DFT results

tetragonal La2Pd2Cd [P4/mbm], neutral cadmium antisite on the palladium site, 30-atom supercell, referenced to the pure elements; PET-MAD-S 1.6 (machine-learned potential); defect formation enthalpy ΔH_f 1.26 eV
orthorhombic TiNbSi4 [Amm2], neutral missing titanium atom, 30-atom supercell, referenced to the pure elements; PET-OMAD-S (machine-learned potential); defect formation enthalpy ΔH_f 2.65 eV
K2PdC2 [P-3m1], neutral H interstitial, 30-atom cell, from the pure elements; DFT (PBEsol) (remark: doubtful: it includes the strain energy of another functional's geometry); defect formation enthalpy ΔH_f 0.57 eV
monoclinic K4Na4AsPCl2 [Pm], neutral phosphorus self-interstitial, 24-atom supercell, referenced to the pure elements; DFT (PBEsol); defect formation enthalpy ΔH_f 0.66 eV